First-principles data

With DFT-PBEsol, we obtain for pseudomorphic Ir on Au(111) (remark: the same calculation in r2SCAN+rVV10 missed its lab check on wetting) an energy cost per film atom of growing monolayer 1 from strain-free bulk metal (negative when wetting is favoured) of 1.54 eV, a formation energy per atom of monolayer 2 relative to the unstrained bulk metal of 0.06 eV, a formation energy per atom of monolayer 3 relative to the unstrained bulk metal of 0.17 eV, a surface energy change Δγ at 1 ML, with the film metal referenced to its bulk of 3.42 J m⁻², a binding energy per atom of the first monolayer relative to free atoms (positive = bound) of 6.83 eV and an energy per film atom to move the first monolayer from on top of the substrate to just below its top layer of -0.50 eV.